{"formula": "NiBi3", "sg": "Pnma, No. 62", "xc": "DFT-LDA", "calculated bandgap [eV]": 0.00, "measured": "band gap 0 eV (orthorhombic, a metal, no gap)"}
{"formula": "CaTiSb2", "sg": "R3m, No. 160", "case": "(11-20) surface plane, 6.0 Å thick film", "xc": "r²SCAN", "surface energy per unit area [J/m²]": 0.78}
{"formula": "Pb2PdCl6", "sg": "P21/c", "case": "(001) surface, 16.1 Å film", "xc": "BEEF-vdW", "valence band maximum below the vacuum level [eV]": 6.48}
{"formula": "Au5Sn2Sb2", "sg": "C2/m, No. 12", "xc": "HSE", "calculated bandgap [eV]": 0.00}
{"formula": "Co13Pd", "sg": "Cm, No. 8", "case": "neutral Co vacancy (site 7 of 13), 42-atom supercell", "xc": "HSE", "remark": "doubtful: the run may have ended in a false, metastable or unconverged electronic or spin state", "N(E) within ~0.4 eV of EF [states/eV per atom]": 0.278, "spin polarisation near the Fermi level [%]": -31.79, "total spin magnetic moment of the cell [Bohr magnetons]": 74.48, "highest spin moment of any atom [Bohr magnetons]": 2.186}
{"formula": "ZrGe5N8", "sg": "I-4, No. 82", "xc": "GGA-PBEsol", "remark": "doubtful", "hole conductivity effective mass (directional harmonic mean) [mₑ]": 1.107}
{"formula": "Fe8CoRhPt2", "sg": "C2/m, No. 12", "xc": "DFT-LDA", "N(E) within ~0.4 eV of EF [states/eV per atom]": 0.999, "spin polarisation near the Fermi level [%]": -49.21, "highest spin moment of any atom [Bohr magnetons]": 2.717}
{"formula": "HfIrAl2", "sg": "Cmcm", "case": "Ni substituting for Ir, 1 in 8", "xc": "GGA-PBEsol", "substitution energy E_sub [eV]": 0.50}
{"formula": "Hf6PtIn2", "sg": "P-62m, No. 189", "case": "neutral Hf on the In site, 27-atom cell, μi = μi(pure element)", "xc": "r²SCAN", "formation enthalpy [eV]": 0.86}
{"formula": "La2Cu3PtGe4", "sg": "P-4m2", "case": "neutral Ge vacancy (site 1 of 3), 30-atom cell", "xc": "r²SCAN", "average displacement of first-nearest-neighbor atoms away from the defect site [Å]": 0.059, "maximum displacement of a host atom from its unrelaxed position [Å]": 0.078}
{"formula": "Zr4PdAu", "sg": "P4/mmm, No. 123", "case": "neutral Pd vacancy, 24-atom cell, μi = μi(pure element)", "xc": "PET-MAD-S 1.6 (machine-learned potential)", "formation enthalpy [eV]": 2.28}
{"formula": "ordered Hf0.5Ti0.5N", "sg": "I41/amd, No. 141", "case": "(001) surface plane, 4.4 Å thick film", "xc": "r²SCAN", "WF [eV]": 2.61}